DFT results

| formula | symmetry | case | theory | result | lab value |
|---|---|---|---|---|---|
| FeSbO4 | I41md | spins ferromagnetic | PBEsol | net spin moment 0.48 Bohr magnetons per atom | - |
| InTi2N | #160 | -4.5% biaxial strain in the (11-20) plane | LDA | calculated band gap 0.00 eV | unstrained InTi2N (Cr2AlC type, P63/mmc): band gap 0 eV (a metal, no gap) |
| AgNi2S4 | #10 | - | HSE06 | electronic density of states near the Fermi level (within about 0.4 eV) 0.105 states/eV per atom | - |
| ordered Sn0.5Si0.5O2 | #51 | - | PBEsol | atomic volume 22.2 Å3/atom | - |